Formula	Symmetry	Case	Functional	Result
ZnMn3TeO10	P42nm	-	r2SCAN+U	average volume per atom 9.9 Å³ per atom
SrPb4Bi5Cu5O10Se5	P4/n	(001) surface	r2SCAN meta-GGA	surface energy per unit area 0.10 J/m2
V2Se9	C2/c	-	r2SCAN+rVV10	average volume per atom 24.6 Å³ per atom
orthorhombic In4Pt2Zr5	#55	(1 0 0)-oriented surface	r2SCAN meta-GGA	work function 3.95 eV